DFT results

Crystal, Case, Functional, Remark, Change in oxygen K-edge X-ray absorption onset energy from that of the same atom without the defect [eV], Shift of the intensity-weighted mean energy of the O K-edge absorption vs. the same atom with the defect absent [eV]
low-density amorphous InGaZnO4 (5.53 g/cm³), "O atom (of a hydroxyl; neighbours Ga at 1.88 Å (which has 4 O), Zn at 2.09 Å (4 O), Zn at 2.12 Å (5 O); H at 0.976 Å; 0.98 Å from the defect) at interstitial H (charge +1; as a hydroxyl; nearest metals Ga at 2.3 Å, Zn at 2.6 Å, Zn at 2.7 Å, Ga at 2.9 Å and In at 3.1 Å)", r²SCAN with half a core hole, such values missed their lab check; a learned potential made the glass, 2.42, 1.25